DFT results

We ran r2SCAN on the (101̄) surface plane of MgAg₃Sn (space group P2₁/m, no. 11) and found that its surface energy per unit area is 0.70 J/m^2. When the (10-11) surface of Sc2BiSe (space group P63/mmc) is calculated with r2SCAN, the surface energy per unit area is 0.79 J/m^2. When the (331) surface plane of BaLaRh₄ (space group F4̄3m, no. 216) is calculated with r2SCAN, the surface energy per unit area is 1.28 J/m^2. We ran r²SCAN+rVV10 on the (010) surface plane of CsSbSe₂ (space group P2₁/c, no. 14) and found that its surface energy per unit area is 0.30 J/m^2. When the (100) surface plane of Sm₄IrTl (space group F4̄3m, no. 216) is calculated with r2SCAN, the surface energy per unit area is 1.12 J/m^2. When the (011) surface plane of AlSi₃C₃N (space group Pm, no. 6) is calculated with r2SCAN (remark: may be polar), the surface energy per unit area is 2.66 J/m^2. When the (010) surface plane of Ba₂MnO₃ (space group C2/c, no. 15) is calculated with r²SCAN+U, the surface energy per unit area is 0.65 J/m^2. We ran r2SCAN on the (100) surface plane of Cs₃MnBr₅ (space group I4/mcm, no. 140) and found that its surface energy per unit area is 0.14 J/m^2. We ran r2SCAN on the (112) surface plane of Cu₂MgSnTe₄ (space group I4̄2m, no. 121) (remark: may be polar) and found that its surface energy per unit area is 0.38 J/m^2. When the (101) surface plane of SmPdGe (space group Pnma, no. 62) is calculated with r2SCAN, the surface energy per unit area is 1.03 J/m^2. We ran r2SCAN on the (001) surface plane of NiPdSi₂ (space group P2₁/m, no. 11) (without spin polarization) and found that its surface energy per unit area is 1.53 J/m^2. We ran r2SCAN on the (100) surface plane of LBO (LiB₃O₅) (space group Pna2₁, no. 33) and found that its surface energy per unit area is 0.83 J/m^2.